Calculated properties

* Br⁻ + MoCl3Br⁺ ion-pair channel of gas-phase MoCl3Br2 under electron impact: PBE0-D3(BJ)//ωB97X-D3(BJ) (remark: not checked against measurements) thermodynamic threshold (T = 0 K) 6.70 eV
* gas-phase electron-impact dissociative ionization HfCl(OH)3 + e⁻ → Cl⁺ + Hf(OH)3 + 2e⁻: PBE0-D3(BJ)//ωB97X-D3(BJ) (remark: not checked against measurements) thermodynamic threshold (T = 0 K) 18.28 eV